Calculated properties

manganese-containing Σ = 5 (001) twist boundary in face-centred cubic Rh, taking the place of rhodium atoms, 2.77 solute atoms per square nanometre by r2SCAN + Landauer transport (remark: this method missed its lab check on pure metals' clean boundaries; what a magnetic solute adds depends strongly on the functional; may not be converged) → RA_↑ 0.944 fΩ m², spin-resolved specific resistance (spin down) 1.07 fΩ m²
the Σ7 (21-30)[0001] symmetric tilt grain boundary in hcp Ti by LDA + Landauer transport (remark: the same calculation in r2SCAN missed its lab check; a lower structure may exist; may depend on the cell's size; its magnetic state is unsure) → RA_↑ 4.44 fΩ m², spin-resolved specific resistance (spin down) 4.44 fΩ m²
Co at the Σ11 (113)[1-10] symmetric tilt grain boundary in fcc Ir, substituting for Ir, 2.72 solute atoms per nm² by PBEsol + Landauer transport (remark: the same calculation in r2SCAN missed its lab check on pure metals' clean boundaries; the functionals differ widely on the added resistance; what a magnetic solute adds depends strongly on the functional; may not be converged) → RA_↑ 0.717 fΩ m², spin-resolved specific resistance (spin down) 0.602 fΩ m²
Mn at the Σ9 symmetric tilt GB in bcc Mo with boundary plane (114) and tilt axis [1-10], taking the place of molybdenum atoms, 1.19 solute atoms per square nanometre by r2SCAN + Landauer transport (remark: this method missed its lab check on pure metals' clean boundaries; what a magnetic solute adds depends strongly on the functional; the functionals differ on the solute's moment; may not be converged) → RA_↑ 1.85 fΩ m², spin-resolved specific resistance (spin down) 1.72 fΩ m²
bcc W(110)/melt-quenched WO2/bcc W(110) junction with a WO2 thickness of about 7 Å, ground state among 3 small samples only, first-named layer at the bottom, close-packed rows parallel across the stack by LDA + Landauer transport (remark: the same calculation in r2SCAN missed its lab check on sharp joins of pure metals; a learned potential made the glass; the film has reacted with the leads; its magnetic state is unsure) → RA_↑ 13.8 fΩ m², spin-resolved specific resistance (spin down) 13.8 fΩ m²
Mn substituting for Al at the Σ3 (112)[1-10] symmetric tilt grain boundary in CsCl-type NiAl, with 4.98 solute atoms per square nanometre by LDA + Landauer transport (remark: the same calculation in r2SCAN missed its lab check on pure metals' clean boundaries; what a magnetic solute adds depends strongly on the functional; may not be converged) → RA_↑ 0.802 fΩ m², spin-resolved specific resistance (spin down) 1.53 fΩ m²
Mn at the (11-23)[1-100] symmetric tilt grain boundary in hcp Ru, taking the place of ruthenium atoms, 3.63 solute atoms per square nanometre by PBEsol + Landauer transport (remark: the same calculation in r2SCAN missed its lab check on pure metals' clean boundaries; what a magnetic solute adds depends strongly on the functional; may not be converged) → RA_↑ 1.23 fΩ m², spin-resolved specific resistance (spin down) 1.28 fΩ m²
Co substituting for Al at the Σ3 (111)[1-10] symmetric tilt grain boundary in CsCl-type RuAl, with 6.49 solute atoms per square nanometre by PBEsol + Landauer transport (remark: the same calculation in r2SCAN missed its lab check on pure metals' clean boundaries; what a magnetic solute adds depends strongly on the functional; may not be converged; its magnetic state is unsure) → RA_↑ 5.36 fΩ m², spin-resolved specific resistance (spin down) 3.49 fΩ m²